DFT results

r2SCAN meta-GGA run on tetragonal Mg2GeTe4 (space group I-42m) finished: volume = 35.2 Å³/atom
r2SCAN+SOC run on rhombohedral B2AsBi (space group R3m), +2% uniaxial strain along [11-20] finished: volume = 17.3 Å³/atom
MACE-MPA-0 (machine-learned potential) run on trigonal Ti9Al3C2N (space group P-3m1), -3.6% biaxial strain in the (10-10) plane finished: volume = 13.7 Å³/atom
HSE06 hybrid DFT run on tetragonal Y2ZrO2 (space group I4/mmm) finished: volume = 22.2 Å³/atom